At the revPBE level, Y4SbAsS3 in P-6m2 (remark: doubtful: it includes the strain energy of another functional's geometry) shows a mixing energy relative to Y4As2S3 and Y4Sb2S3 in the P-6m2 structure of 19.70 meV/atom.